DFT results

1. BiSbTe3 (space group P2/m), Ir on Sb's site, an ordered alloy: DFT-HSE06 dNN(Ir–Te) at q = 0 2.68 Å, off-centre displacement of the Ir atom at charge 0 0.26 Å